Calculated properties

When ZrBr4 (space group P2/c) is calculated with r2SCAN+D3(BJ), the cell volume per atom is 32.5 A^3/atom.
We ran WC on rock-salt CsF (space group #225) (at a pressure of 4 GPa) and found that its calculated electronic band gap is 5.53 eV. In experiments on CsF (Fm-3m) at ambient pressure, the band gap is 10.0 eV.
When a sheet of GeSnI4 is calculated with SCAN (remark: doubtful: it includes the strain energy of another functional's geometry), the formation enthalpy is -0.55 eV per atom.
We ran DFT (PBE) on K4HgP2 (space group #166) (remark: doubtful) and found that its static dielectric constant κ is 8.7.
When CaMgNH (space group #119) (same cell size and shape as CaMgNF) is calculated with mBJ, the electron band mass is 0.57 m₀.
We ran PBE+D3(BJ) on LiLaO2 (space group #123) (remark: doubtful) and found that its static dielectric constant κ is 74.6.
We ran CHGNet 0.3.0 (machine-learned potential) on CdZnO2 (space group #115) ([100] axis strained uniaxially by +1.5%) and found that its E_strained − E_unstrained is 0.809 meV/atom and its σ_uniaxial (tensile > 0) is 1.232 GPa.
When anti-CdI2-type Ti2O (space group P-3m1) (+0.5% biaxial strain in the (0001) plane) is calculated with DFT (PBEsol), the lattice strain Δd/d0 of the (0001) planes is -0.355 %.
When SnSiO4 (space group #4) (+1% equibiaxial strain in (001)) is calculated with DFT (PBE), the electron band mass is 0.63 m₀.
We ran GLLB-SC on a sheet of WSeTe (+4.8% biaxial strain in its plane) and found that its calculated minimum direct band gap is 1.101 eV.
When Cd5SSe2Te2 (space group R3m) is calculated with r2SCAN+D3(BJ), the electron band mass is 0.10 m₀.
When FeNbAs2Cl2 (space group #187) (+2% equibiaxial strain in (0001)) is calculated with DFT-LDA, the N(E) within ~0.2 eV of EF is 0.597 states/eV per atom, the spin polarisation near the Fermi level is 20.96 % and the largest on-site spin moment is 0.445 μB.
When D019 Ti3Ga (+1.5% equibiaxial strain in (0001)) is calculated with r2SCANh, the calculated electronic band gap is 0.00 eV.
We ran DFT (PBEsol) on a sheet of MgZnCl4 and found that its conduction band minimum below the vacuum level is 3.52 eV.
When Pb3CGe2 (space group #156) is calculated with PET-OMat-S (machine-learned potential), the isotropic shear modulus μ (Hill approximation) is 17.20 GPa, the Young's modulus E in the Hill approximation is 45.39 GPa, the elastic stiffness coefficient c11 is 63.25 GPa, the elastic stiffness coefficient c12 is 31.54 GPa, the elastic stiffness coefficient c13 is 27.33 GPa and the elastic stiffness coefficient c33 is 79.89 GPa.
When Cu2AuIn2 (space group #156) is calculated with PET-OMat-S (machine-learned potential), the bulk elastic modulus is 82 GPa.